Calculated properties

## C10H10Cl2CdN6O2 (P-1), at 1 GPa
r2SCAN+D3(BJ) results
a-axis length: 3.645 Å
lattice parameter b: 6.306 Å
lattice parameter c: 14.09 Å
mass per unit volume: 2.273 g/cm³
mean distance to the closest neighbouring atom: 1.273 Å
minimum first-shell distance around Cd: 2.402 Å